DFT results

Task: estimate the r2SCAN+U result for Cr2VO6 (space group P2_1/c).
Answer: largest site-resolved magnetic moment 2.19 μB, magnetization 0.66 T, absolute DOS spin polarization at E_F 100 % and energy of the lowest non-ferromagnetic order relative to the ferromagnetic state 7 meV per magnetic atom

Task: estimate the r2SCAN+U result for K2Cr3SbO8 (space group C2/m).
Answer: largest site-resolved magnetic moment 2.46 μB, magnetization 0.00 T and energy of the lowest non-ferromagnetic order relative to the ferromagnetic state -5 meV per magnetic atom

Q: What does r2SCAN give for CsMnFeAs2 (space group Cccm)?
A: The largest site-resolved magnetic moment is 3.90 μB, the magnetization is 0.00 T and the energy of the lowest non-ferromagnetic order relative to the ferromagnetic state is -410.5 meV per magnetic atom.

Task: estimate the r2SCAN+U result for La2NiFeO6 (space group C2/m) (remark: the magnetic order is undecided).
Answer: largest site-resolved magnetic moment 3.73 μB, magnetization 0.59 T, absolute DOS spin polarization at E_F 100 % and energy of the lowest non-ferromagnetic order relative to the ferromagnetic state 4 meV per magnetic atom

Task: estimate the r2SCAN+rVV10 result for CrTeBr (space group I41md).
Answer: largest site-resolved magnetic moment 3.18 μB and magnetization 0.44 T

Task: estimate the r2SCAN+U result for iron(II) perrhenate (space group C2/m) (remark: the magnetic order is undecided).
Answer: largest site-resolved magnetic moment 3.47 μB, magnetization 0.26 T and energy of the lowest non-ferromagnetic order relative to the ferromagnetic state -1 meV per magnetic atom

Task: estimate the r2SCAN result for CuCrF5 (space group C2/c).
Answer: largest site-resolved magnetic moment 2.33 μB, magnetization 0.00 T and energy of the lowest non-ferromagnetic order relative to the ferromagnetic state -30 meV per magnetic atom

Q: What does r2SCAN+U+rVV10 give for Cs3Ti2Br9 (space group P6_3/mmc)?
A: The largest site-resolved magnetic moment is 0.86 μB, the magnetization is 0.00 T and the energy of the lowest non-ferromagnetic order relative to the ferromagnetic state is -19 meV per magnetic atom.